DFT results

PbCl4 (space group C2/c) by a symmetry test for polarity (on r2SCAN+rVV10's structure) -> intrinsic coercive field 0.0 MV/cm
trilithium hexafluoroaluminate (Li3AlF6) (space group No. 146) by a switching path (energies and Berry phases in r2SCAN) -> intrinsic coercive field 41.0 MV/cm
AlWO4 (space group C2/m) by a symmetry test for polarity (on r2SCAN+U's structure) -> intrinsic coercive field 0.0 MV/cm
FeAlO3 (space group No. 161) by a switching path (energies and Berry phases in r2SCAN+U) -> intrinsic coercive field 34.9 MV/cm
calcium bromide chloride (CaBrCl) (space group No. 31) by a switching path (energies and Berry phases in r2SCAN+rVV10) -> intrinsic coercive field 24.8 MV/cm
NbI2Cl3 (space group P-1) by a symmetry test for polarity (on r2SCAN+rVV10's structure) -> intrinsic coercive field 0.0 MV/cm
(AsI3)(PI3) (space group R3) by a switching path (energies and Berry phases in r2SCAN+rVV10) -> intrinsic coercive field 15.2 MV/cm
titanyl hydroxide (TiO(OH)2) (space group No. 38) by a switching path (energies and Berry phases in r2SCAN+rVV10) -> intrinsic coercive field 15.3 MV/cm
Rb3Ta3V2O14 (space group No. 157) by a switching path (energies and Berry phases in r2SCAN) -> intrinsic coercive field 15.9 MV/cm
LaAsTe (space group Pnma) by a symmetry test for polarity (on r2SCAN+rVV10's structure) -> intrinsic coercive field 0.0 MV/cm
Li2AgFeF6 (space group No. 146) by a switching path (energies and Berry phases in r2SCAN+U) -> intrinsic coercive field 32.4 MV/cm
K2(HTeO3)2·H2O (space group No. 4) by a switching path (energies and Berry phases in r2SCAN) -> intrinsic coercive field 82.0 MV/cm
Bi4CdSe7 (space group No. 164) by a switching path -> intrinsic coercive field 0.0 MV/cm
CrO(OH) (space group Pmn21) by a switching path (energies and Berry phases in r2SCAN+rVV10) -> intrinsic coercive field 18.1 MV/cm
gallium oxide hydroxide (GaO(OH)) (space group No. 160) by a switching path (energies and Berry phases in r2SCAN+rVV10) -> intrinsic coercive field 8.2 MV/cm
Na4Mg4Bi3Sb (space group Pmc21) by a switching path (energies and Berry phases in r2SCAN+rVV10) -> intrinsic coercive field 15.7 MV/cm
ZnFe2GeO6 (space group No. 146) by a switching path (energies and Berry phases in r2SCAN+U) -> intrinsic coercive field 33.1 MV/cm
rhombohedral sodium niobium oxide (space group No. 161) by a switching path (energies and Berry phases in r2SCAN) -> intrinsic coercive field 4.0 MV/cm
LiFe2NbO6 (space group R3) by a switching path (energies and Berry phases in r2SCAN+U) -> intrinsic coercive field 85.1 MV/cm
TlCaCl3 (space group Pnma) by a symmetry test for polarity (on r2SCAN+rVV10's structure) -> intrinsic coercive field 0.0 MV/cm
Tl3FeF6 (space group Fm-3m) by a symmetry test for polarity (on r2SCAN+U's structure) -> intrinsic coercive field 0.0 MV/cm
KAlTiO4 (space group I-4) by a symmetry test for polarity (on r2SCAN's structure) -> intrinsic coercive field 0.0 MV/cm
AgBiSeS (space group No. 31) by a switching path (energies and Berry phases in r2SCAN+D4) -> intrinsic coercive field 1.4 MV/cm
K2C2O4·H2O (space group C2/c) by a symmetry test for polarity (on r2SCAN+rVV10's structure) -> intrinsic coercive field 0.0 MV/cm